First-principles data

B2GP-PLYP-D3(BJ)//ωB97X-D3(BJ) predicts that gaseous Ni(C2H4) (name: (ethylene)nickel) (remark: not checked against measurements) has a vertical ionisation energy (VIE) of 7.58 eV, an AIE of 7.41 eV and an EA_v of -0.01 eV.

ωB97M-V//r2SCAN+rVV10 with a CCSD(T) cluster correction predicts that the reaction N-SiH2Cl* + N2H4 → N-SiH2(NHNH2)* + HCl (co-reactant's ligand exchange; following N-H* + SiH2Cl2 → N-SiH2Cl* + HCl; the grafted Si is bonded to one NH of the surface) on β-Si3N4(0001) with 6.0 NH2 and 6.0 NH per nm² (1.50 nm² cell) (remark: r2SCAN+rVV10 missed its lab check on barriers) has an energy barrier measured from the adsorbed state of 0.59 eV and an E_TS − E(separated reactants) of 0.14 eV.

RPBE//r2SCAN+rVV10 predicts that the reaction B2H6(g) → BH3* + BH3(g) (dissociative adsorption; one BH3 stays on the Si atom) at the two atoms of one dimer (bare Si and bare P) on hydrogen-passivated (2×1) reconstruction of the silicon (001) surface, outside the reaction site (2.36 nm² cell) (remark: not checked against measurements) has a reactant adsorption energy (negative if bound) of 0.17 eV, a reaction energy after desorption of the gaseous product, relative to the separated reactants of 1.25 eV and a reaction energy ΔE, separated reactants → separated products, at the most favorable site found of 0.98 eV.

HSE06 ΔSCF on r2SCAN+rVV10 geometries predicts that an Al atom (in C2H5Al; bonded to C, and to 3 N of the surface) of the adsorbed product of the step N-H* + N-AlEt2* → (N)2AlEt* + C2H6 (earlier: AlEt3 monomer binds at N-H and loses Et as C2H6) on AlN(10-10), with one NH2 on each top Al and one H on each top N (coverage 1.08 per nm²) (remark: its lab check passed, but had no case like this; the product may have lower forms) has an Al 2p3/2 CLS relative to the substrate component of 0.05 eV.

r2SCAN+rVV10 gives SF6 adsorbed on Ir(111), with a quarter layer of O in fcc hollows (2×2) (coverage 0.98 per nm², intact) an energy cost of deforming the surface to its adsorbed geometry of 0.00 eV, an E_def(adsorbate) of 0.00 eV, a ΔE_int of the deformed adsorbate and slab of -0.36 eV and a ΔE_c,nl on adsorption (nonlocal dispersion term) of -0.29 eV.

r2SCAN gives an O atom (bonded to 1 Ga and 3 Zn; 2.96 Å from the defect) at interstitial H (charge -1; as a hydroxyl; nearest metals Ga at 2.2 Å, Ga at 2.4 Å, Zn at 2.4 Å, Zn at 2.6 Å and Zn at 2.7 Å) in amorphous oxide of Ga and Zn in the atomic ratio 1:1 (remark: not checked against measurements; a learned potential made the glass; metals trap two of the electrons, and in HSE06 such forms are almost never as stable as charge +1; includes a lasting rearrangement of the glass; without the cell's charged background, about 0.2 eV higher per unit of positive charge; with the core hole its sign may differ) an initial-state O 1s core-level binding energy shift relative to the O average in the defect-free film of 0.04 eV and an O 1s BE shift (initial state only, same atom, defective minus pristine) of -0.48 eV.

transition-state theory on rev-vdW-DF2//r2SCAN+rVV10 gives the etch step (*O)3Si(OH) + HF(g) → (*O)2SiF(OH) + *OH (HF breaking the Si-O back bond, with a neighbouring group of the surface as the proton's relay) on amorphous SiO2 terminated with free OH groups at 1.4 per nm² (at the Si that starts bonded to O at 1.62, O at 1.64, O at 1.64 and O at 1.66 Å, whose 1.64 Å bond breaks, 1.45 nm² cell) (remark: r2SCAN+rVV10 missed its lab check on barriers; one patch of a glass that a learned potential made; one site of one small amorphous model; other bonds change too; the surface is metastable, as it has a lower form) a log10 of the rate of passage through the TS in s⁻¹ per free site from the gas-phase reactant at 1 Torr and 25 °C of -15.5, a log10 of the rate of passage through the TS in s⁻¹ per free site from the gas-phase reactant at 1 Torr and 250 °C of -7.9, a log10 of the rate of passage through the TS in s⁻¹ per free site from the gas-phase reactant at 1 Torr and 600 °C of -3.9, a log10 of the rate constant in s⁻¹ for reaction from the adsorbed state at 25 °C of -12.3, a log10 of the rate constant in s⁻¹ for reaction from the adsorbed state at 250 °C of -2.0 and a log10 of the rate constant in s⁻¹ for reaction from the adsorbed state at 600 °C of 3.4.

r2SCAN-D4//ωB97X-D3(BJ) predicts that the gas-phase dissociative ionization e⁻ + GeMe2Br2 → GeMe2Br + Br⁺ + 2 e⁻ (remark: not checked against measurements) has a thermochemical onset at 0 K of 15.41 eV.